Calculated properties

trigonal Hf3Ir2CuAl3 [P31m], substitutional Au impurity at the Ir site, 1 out of 6 by DFT (LDA) (remark: doubtful: it includes the strain energy of another functional's geometry) -> energy of substitution 0.90 eV
GaAl4N5 [Immm] by DFT-r2SCAN -> cell volume per atom 8.5 Å3/atom
tetragonal Ni9Zn2Sb [P4/mmm] by DFT-r2SCAN -> unit cell dimension a 3.613 Å, unit-cell edge length c 10.61 Å
orthorhombic Ru3Rh [Imm2], (1 0 0) surface, 5.4 Å thick by DFT-PBEsol -> γ_surf 3.59 J m⁻²
monoclinic AuAsTe [C2/m], (0 0 1) surface, 6.6 Å thick by DFT-HSE06 -> theoretical VBM–CBM gap 0.76 eV
cubic LaPdSi [P213] by DFT-r2SCAN -> density of states within about 0.4 eV of the Fermi energy 0.507 states/eV per atom
BaO2 [Cmce], neutral Ba vacancy (site 2 of 2), 24-atom cell, O-rich by DFT-r2SCAN -> formation energy 1.31 eV
rhombohedral OsTlO3 [R-3], (11-20) surface, 10.7 Å thick by DFT-r2SCAN -> conduction band minimum below the vacuum level 4.17 eV